First-principles data

According to rev-vdW-DF2, the reaction CH3CH(CH3)OH* → CH3C(CH3)OH* + H* on Ir(111) precovered with 7.8 CO per nm² (1.03 nm² cell) (remark: this method missed its lab check on clean surfaces' barriers; the barrier may be too high, as the path starts above the reactants' lowest state; the layer rearranges into a higher form than its reference, and a lower one may exist; the barrier may be too low, as DFT didn't follow the whole path; any barrier to entering the layer is left out) has an energy of the transition state relative to the gas-phase reactant of 0.18 eV.
At the DD-RSH-CAM level, Au incorporated on the Ga sublattice in monoclinic GaAl7N8 (Cm) (an ordered alloy) shows a distance from the Au atom to its nearest neighbour, N (charge +4) of 2.04 Å, a displacement of the Au atom from the lattice site (charge +4) of 0.65 Å, a distance from the Au atom to its nearest neighbour, N (charge +1) of 2.13 Å, a displacement of the Au atom from the lattice site (charge +1) of 0.01 Å, a distance from the Au atom to its nearest neighbour, N (charge 0) of 2.13 Å and a displacement of the Au atom from the lattice site (charge 0) of 0.11 Å.
According to rev-vdW-DF2, the band of the Al-O stretch of OH bonded to Al and Zn (mixed with the Al-O stretch of OH bonded to Al and In; one mode per cell) at the reacting site after the step O-AlCl2* + H2O → O-AlCl(OH)* + HCl (earlier: AlCl3 monomer binds at O-H and loses Cl as HCl) on amorphous InGaZnO4 with 6.9 OH/nm² (1.2 nm² cell) (remark: one small patch, and a learned potential made the glass; the product may have lower forms) has a mean length of the stretching bonds of 1.802 Å.
At the r2SCAN+rVV10 level, Cl2 adsorbed on fluorinated monoclinic ZrO2(-111), with 18.0 F per nm² (coverage 0.75 per nm², intact) (remark: not checked against measurements; the surface is metastable, as it has a lower form) shows an adsorption energy (negative if bound) of -0.38 eV.
At the DFT-r2SCAN level, ZrO2 (polar orthorhombic Pca2₁) doped with In on 6.25% of the cation sublattice and charge-balanced by vacancies on 1.56% of O sites ((111) film at +2% biaxial strain, one quasi-random Zr30In2O63 cell, uniform polarization reversal with the polar and spacer layers swapping roles) (remark: not checked against measurements) shows a switching barrier of 23.5 meV per formula unit, an energy of the reversed state relative to the start, with the dopants left in place of 5.1 meV per formula unit and a spontaneous polarization (half the charge switched along c) of 41.5 μC/cm².
According to r2SCAN+rVV10, a shorted capacitor of wurtzite Al0.67Sc0.33N (0001) between Ti-ended TiN(111) electrodes (8 cation planes thick, ordered alloy with zigzag chains of the rarer cation, rock-salt TiN strained to fit the film, single domain, with 1/3 F added for each outermost cation at its top interface, polarized toward the top interface, at the interface that the polarization points away from) (remark: not checked against measurements; the electrode is strained by up to 5.6%) has an areal density of contacts from the film's N to the electrode's Ti of 25.3 per nm², a shortest length of contacts from the film's N to the electrode's Ti of 2.23 Å, a mean length of contacts from the film's N to the electrode's Ti of 2.31 Å, an areal density of contacts from the film's Al to the electrode's Ti of 14.5 per nm², a shortest length of contacts from the film's Al to the electrode's Ti of 2.63 Å and a mean length of contacts from the film's Al to the electrode's Ti of 2.86 Å.
According to harmonic transition-state theory on RPBE//rev-vdW-DF2, the reaction Ti(N(CH3)2)3(Cp)* → Ti(N(CH3)2)3* + (Cp)* on Si-terminated C49-TiSi2(021) (axes a < c < b) (remark: only an estimate, as no saddle converged; the reactant is unbound in this method, so this means little) has a log10 of the forward rate constant in s⁻¹ (200 °C) of 0.3, a log10 of the forward rate constant in s⁻¹ (300 °C) of 2.6 and a log10 of the forward rate constant in s⁻¹ (400 °C) of 4.1.
According to ωB97M-V/C-PCM//B3LYP-D4, the aqueous-phase attack of the H2F3⁻ ion that cleaves the Si–N bond of Si(NHSiH3)(NH2)2-NH2 (a cluster representing silicon nitride) (3 further explicit waters, etchant at 1 mol/L, an alternative to the lowest path found, associative path) (remark: this method missed its lab check; ωB97M-V's Si-N barriers are far below those from measured etch rates) has a Gibbs energy barrier at 25 °C (largest rise from the reactants or any minimum reached first) of 33.8 kJ/mol.
According to DFT-r2SCAN, C incorporated on the O sublattice in rutile SnO2 (net spin 0 μB at charge 0 and 1 μB at charge -1) (remark: one charge is never the lowest (negative U); a lower electronic state was found; this method missed its lab check) has a transition level above valence band (0/-1) of 1.20 eV and a transition level below conduction band (0/-1) of 0.58 eV.
According to DFT-PBEsol, the band of the symmetric Si-O stretch of O bonded to two Si (mixed with the Si-C stretch of CH2 bonded to C and Si; skeletal bend at Si bonded to C and three O; one mode per cell) at the reacting site after the step O-H* + Si(nPr)(OMe)3 → O-Si(nPr)(OMe)2* + MeOH on hydroxylated α-cristobalite SiO2(101) (single silanols, 4.9 OH/nm²) (1.6 nm² cell) (remark: not checked against measurements; the product may have lower forms; less sure, as it couples to atoms that were held) has an infrared intensity (per cell, field normal to the surface) of 2.9 km/mol.
According to r2SCAN ΔSCF on HSE06 geometries, an O atom (bonded to 3 Hf at 1.96 to 2.20 Å; 4.5 Å from the defect's centre; 2.2 Å into the amorphous HfO2 from the interface) at an O vacancy (charge 0; 2.7 Å into the amorphous HfO2 from the interface) in a stack of HfO2/Si(001) interface (remark: atoms' shifts narrowly missed their lab check; one small model of the interface) has a core-level O 1s binding-energy shift (relative to the same atom without the defect) of 0.03 eV.
According to HSE06 on r2SCAN geometries, interstitial Mn at the perfect 60° dislocation in Si (Fd-3m) (Burgers vector 1/2⟨110⟩, line along ⟨110⟩, glide plane (111), core structure: glide set, with a 5/7 ring and its core atoms paired along the line, one defect per 15.4 Å of line) (remark: not checked against measurements) has a most stable charge state (at the core, Fermi level at mid-gap) of 1 e, a most stable charge state (in the bulk, Fermi level at mid-gap) of 1 e, a transition level above the bulk valence band (+2/+1, in the bulk) of 0.40 eV and a transition level above the bulk valence band (+1/0, in the bulk) of 0.99 eV.
At the DFT-r2SCAN level, a neutral Al-site vacancy in tetragonal Ru2Al3 (I4/mmm) (rich limits set by the pure elements or spontaneous vacancies, ignoring other compounds) (remark: not checked against measurements) shows a formation energy (Ru-rich) of 2.00 eV and a formation energy (Al-rich) of 3.28 eV.
At the r2SCAN+rVV10 level, antipolar orthorhombic (Pbca) ZrO2 doped with 6.25 cat.% La, charge-compensated by oxygen vacancies on 1.56% of the O sites (clamped to the polar phase's (001) plane at -3% biaxial strain, in its own lowest orientation, one quasi-random Zr30La2O63 cell) shows a volume per cation site of 33.85 Å³ and a mean in-plane stress (positive if tensile) of -3.7 GPa.
According to TASK on r2SCAN geometries, SiGe (F-43m) with Zn on 3.12% of the Si sites (7.3×10²⁰ cm⁻³) (ordered alloy, periodic array of neutral dopants, at the undoped r2SCAN lattice, no spin-orbit coupling) (remark: not checked against measurements; the band is ill-defined at some k-points; the mass is rough, as the band is strongly mixed) has a band velocity relative to the undoped band's (corrected for the array's band folding, at the Fermi surface) of 0.93.
According to HSE06-D3(BJ)//r2SCAN+rVV10, the reaction Mn(THF)* + THF(g) → Mn(THF)2* at a top Mn atom (originally bonded to 5 Cl) on MnCl2(10-14) (1.58 nm² cell) (remark: not checked against measurements; a state may be metastable) has a reaction energy of the ligand's uptake of -0.44 eV.
According to HISS, the S–vacancy complex (S_O–V_O) in β-Ga2O3 (on the O site with 3 Ga neighbours at a mean 1.91 Å and the O site with 4 Ga neighbours at a mean 2.01 Å, net spin 0 μB at charge +2 and 1 μB at charge +1, in a metastable form at charge +1) (remark: one charge is never the lowest (negative U); the host also self-traps holes; such values missed their lab check) has a vertical emission energy if radiative (hole capture at charge +1) of 3.59 eV.
At the DFT-HSE06 level, the S–vacancy complex (S_O–V_Zn) in ZnO (charge +1, spin 1/2, about C1 symmetry) shows a net spin on all the O atoms of 0.45 electrons, a net spin on all the S atoms of 0.47 electrons and a net spin on all the Zn atoms of 0.08 electrons.
According to HISS, a vacant O site with 2 N occupying 2 adjacent O sites, near the amorphous Al2O3/amorphous InGaZnO4 interface (5.1 Å into the amorphous Al2O3 from interface 1) (remark: one site in one model; shallow levels aren't counted; the defect moves or rebonds away from this site; includes a wider rearrangement of the stack; a more oxidized form may be more stable) has a stable charge with the Fermi level at the VBM of amorphous InGaZnO4 of 6 e.
At the optB88-vdW//rev-vdW-DF2 level, adsorbed SiH2I2 on CoSi(100) (mixed Co/Si termination, 13.7 Si/nm² preadsorbed) (1.17 nm² cell) (remark: the same calculation in rev-vdW-DF2 missed its lab check on clean surfaces; an adsorbate has partly split; an adsorbed state may be short-lived; it may split as it lands; it binds differently on the clean surface) shows a change in adsorption energy from the clean surface (positive if weaker) of 1.68 eV.
According to HSE06-D3(BJ)//r2SCAN+rVV10, the reaction Al(SCH3)* + 2 F* → Al vacancy + AlF2(SCH3)(g) at a top Al atom (originally bonded to 3 O and 3 F) on fluorinated α-Al2O3(0001) with 15.3×10¹⁴ F/cm² (1.37 nm² cell) (remark: not checked against measurements) has a desorption energy of the etch product of 3.87 eV.
According to PBEsol ΔSCF on r2SCAN+rVV10 geometries, a surface Hf atom (bonded to 4 O and 2 F, and to O of the adsorbate; 1.0 Å below the adsorbate-free surface's top heavy atom) beside intact adsorbed EtOH on F-terminated monoclinic HfO2(001) (7.6 bridging F/nm²) (coverage 0.95 per nm²) (remark: its lab check passed, but had no case like this; one of several forms of this termination; the surface is metastable, as it has a lower form; its calibration, in a metal, may not carry over; less sure for a transition metal in a compound) has a core-level Hf 4f7/2 binding energy (from the vacuum level of the adsorbate-free surface, calibrated to one measured line) of 22.27 eV.
According to DFT-r2SCAN, an In atom (bonded to 5 O; to 6 O without the defect; 2.40 Å from the defect) at an O vacancy (charge +2; the missing O was bonded to 3 In; nearest metals In at 2.1 Å, In at 2.3 Å, In at 2.4 Å, In at 3.0 Å and In at 3.2 Å) in a-InGaZnO (In:Ga:Zn = 5:1:6) (remark: not checked against measurements; a learned potential made the glass; without the cell's charged background, about 0.2 eV higher per unit of positive charge; with the core hole its sign may differ) has an initial-state In 1s binding-energy shift (relative to its element's mean in the defect-free film) of 0.40 eV and an initial-state In 1s binding-energy shift (relative to the same atom without the defect) of 0.77 eV.
According to DFT-PBEsol, the band of the rock of NH2 bonded to Al (the higher in wavenumber of 2 such; one mode per cell) at the reacting site after the step N-H* + Hf(NMe2)4 → N-Hf(NMe2)3* + HNMe2 on AlN(10-10) with all Al on-top sites singly occupied by NH2 and all N on-top sites by H (0.9 nm² cell) (remark: not checked against measurements; the product may have lower forms) has an infrared intensity (per cell, field normal to the surface) of 11 km/mol.